compound; symmetry; system; theory; remark; result
non-polar orthorhombic (Pbcn) Hf0.5Zr0.5O2 with Se on 1.56% of the anion sites; -; stress-free, Hf16Zr16O63Se SQS supercell, one configuration; r²SCAN+rVV10; -; "ECN of Hf 5.8; mean bond length around Hf 2.082 Å; ECN of Zr 5.6; mean bond length around Zr 2.103 Å; ECN of O 2.9; mean bond length around O 2.092 Å"
ZrSiO4 (amorphous); -; one Ar atom, at one cell's bottleneck, in a ring of 1 Zr, 6 Si and 7 O atoms, centred 1.68 Å from the nearest atom of the undisturbed glass, closest contact Ar to O 2.60 Å; r²SCAN on r²SCAN+rVV10 geometries; "not checked against measurements; a learned potential made the glass"; "overall permeation barrier along the optimal minimum-energy path (MEP) through the glass, referenced to the isolated gas species 2.45 eV; E_a for diffusion (highest transition state on the easiest route through the glass vs. the most stable site) 2.29 eV"
amorphous In-Ga-Zn oxide (In:Ga:Zn = 2:1:1); -; "Zn atom (bonded to 4 O; 3.11 Å from the defect) at an O vacancy with one H 2.6 Å away (charge -1; as H on metal; the missing O was bonded to 2 In and 2 Zn; the metals nearest to the vacant site are Zn at 1.6 Å, In at 1.9 Å, In at 2.1 Å, Zn at 2.5 Å and Zn at 3.5 Å)"; r2SCAN meta-GGA; "not checked against measurements; a learned potential made the glass; metals trap two of the electrons, and in HSE06 such forms are almost never as stable as charge +1; without the cell's charged background, about 0.2 eV higher per unit of positive charge; with the core hole its sign may differ"; "initial-state chemical shift of the Zn 1s binding energy from its mean in the defect-free film -0.29 eV; initial-state ΔBE(Zn 1s) vs. the same atom without the defect -0.32 eV"
ordered Hf0.5Zr0.5O2; Pc, monoclinic; H interstitial defect next to an Al-for-Zr substitution, polar orthorhombic phase, Hf and Zr in alternate (001) planes, charge -1, spin 1/2, about C1 symmetry, nucleus: Al with 6 O at 1.88 to 2.04 Å, part of the defect, 3.91 Å from the atom with the most spin; DD-PBE0 on HSE06 geometries; this charge is never the stable one; "²⁷Al quadrupolar coupling constant 3.17 MHz; Voronoi spin population of the atom 0.000 electrons"
Mo1 Si2; I4/mmm, tetragonal; Ir-for-Si substitution; PBEsol on r²SCAN geometries; "not checked against measurements; may not be converged with the cell's size"; Ir impurity formation energy, referenced to bulk Ir and bulk Si 3.20 eV
short-circuited capacitor of wurtzite Al0.67Sc0.33N (0001) between a Pt(111) bottom electrode and a Pd(111) top electrode; -; 8 cation planes thick, ordered alloy with zigzag chains of the rarer cation, fcc Pt and fcc Pd strained to fit the film, abrupt single-domain model, polarized away from the top interface; TASK on r²SCAN+rVV10 geometries; not checked against measurements; through-thickness electric field in the film (positive along P, negative against it) 0.7 MV/cm
4H-SiC; -; N-for-C substitution next to a C-on-Si antisite defect, 4H polytype, charge 0, spin 1/2, on the hexagonal site of C and the quasi-cubic site of Si, about Cs symmetry, nucleus: C with 1 C at 1.57 Å and 3 Si at 1.91 to 1.93 Å, 1.57 Å from the atom with the most spin; DD-PBE0 on HSE06 geometries; -; "A_iso(¹³C) -19.5 MHz; dipolar part of the ¹³C hyperfine interaction, (A∥ − A_iso)/2 1.49 MHz; Voronoi spin population of the atom 0.017 electrons"
H_i in a-In-Hf-Zn-O (In:Hf:Zn = 3:1:2); -; realization no. 5 of the 145-atom cell; DD-PBE0; "a learned potential made the glass; not checked against measurements"; "+1/-1 charge-state transition level measured downward from the CBM (each charge at its preferred site, non-hydride configurations excluded at -1) -0.30 eV; trap depth below E_C of the (+1/-1) level, with the energetically preferred site taken for each charge 0.13 eV"